Calculated properties

According to rev-vdW-DF2, Bi8Te3 [R-3m, No. 166] has a net magnetization of 0.00 μ_B/atom.
At the PBEsol level, Pt6NaGe4 [P-6m2, No. 187] shows a net magnetization of 0.00 μ_B/atom.